DFT results

When Co2Si (100) (Pnma) deposited on PbTi3O7 (100) (P2_1/m), lattice match 3 is calculated with r²SCAN+rVV10 with HSE06 band edges (remark: this method failed a lab check: a barrier's change between two metals on one substrate), the electron Schottky barrier is 0.635 eV and the hole Schottky barrier is 2.65 eV. We ran r²SCAN+rVV10 with HSE06 band edges on the Cu (100)/monolayer MoTe2 contact (remark: this method failed a lab check: a barrier's change between two contacts, against spectra) and found that its electron Schottky barrier is 0.542 eV and its hole Schottky barrier is 0.834 eV. We ran r²SCAN with hybrid band edges on the Zr0.6Si0.4O2/GaN interface (remark: a learned potential made the glass; this method failed a lab check: barrier for electrons) and found that its conduction-band offset ΔEc (Zr0.6Si0.4O2 minus GaN) is 2.08 eV. We ran r²SCAN+rVV10 with HSE06 band edges on Nb3Au (110) (Pm-3n) deposited on SrAl4O7 (001) (C2/c) (remark: this method failed a lab check: a barrier's change between two metals on one substrate) and found that its electron Schottky barrier is 1.51 eV and its hole Schottky barrier is 4.08 eV. We ran r²SCAN+rVV10 with HSE06 band edges on Nb (110) (Im-3m) deposited on Y2Si2O7 (110) (C2/m) (remark: this method failed a lab check: a barrier's change between two metals on one substrate) and found that its electron Schottky barrier is 1.73 eV and its hole Schottky barrier is 4.89 eV. We ran r²SCAN+rVV10 with HSE06 band edges on P42/mnm CrO2(100) on P-3m1 Hf2N2S(01-11) (remark: this method failed a lab check: a barrier's change between two metals on one substrate) and found that its electron Schottky barrier is 1.70 eV and its hole Schottky barrier is 0.0457 eV. We ran r²SCAN+rVV10 with HSE06 band edges on RuAl (100) (Pm-3m) deposited on BaCl2 (100) (Pnma) (remark: this method failed a lab check: a barrier's change between two metals on one substrate) and found that its electron Schottky barrier is 2.21 eV and its hole Schottky barrier is 4.04 eV. When Mo2GaC (0001) (P6_3/mmc) deposited on LaAlO3 (110) (Pm-3m) is calculated with r²SCAN+rVV10 with HSE06 band edges (remark: this method failed a lab check: a barrier's change between two metals on one substrate), the electron Schottky barrier is 0.650 eV and the hole Schottky barrier is 4.22 eV. When monolayer SnSe2 on HfTe2 is calculated with r²SCAN+rVV10 with HSE06 band edges (remark: this method failed a lab check: a barrier's change between two contacts, against spectra), the electron Schottky barrier is 0.212 eV and the hole Schottky barrier is 1.22 eV. When Pt2Si (100) (I4/mmm) deposited on Ba3P4 (110) (Fdd2) is calculated with r²SCAN+rVV10 with HSE06 band edges (remark: this method failed a lab check: a barrier's change between two metals on one substrate), the electron Schottky barrier is 0.309 eV and the hole Schottky barrier is 0.761 eV. When Ag (110) (Fm-3m) deposited on LaGaO3 (100) (Pnma) is calculated with r²SCAN+rVV10 with HSE06 band edges (remark: this method failed a lab check: a barrier's change between two metals on one substrate), the electron Schottky barrier is 1.87 eV and the hole Schottky barrier is 3.64 eV. When YGe (001) (Cmcm) deposited on Ca3WO6 (10-1) (P2_1/c) is calculated with r²SCAN+rVV10 with HSE06 band edges (remark: this method failed a lab check: a barrier's change between two metals on one substrate), the electron Schottky barrier is 0.313 eV and the hole Schottky barrier is 4.31 eV.